DFT results

* C2H2 adsorbed on Rh(111) precovered with 3.0 CHC per nm², 1.01 nm² cell: rev-vdW-DF2 d(C_ads–Rh_surf), shortest 2.00 Å, intra-adsorbate C–H bond length 1.10 Å, carbon–carbon bond length in the adsorbate 1.39 Å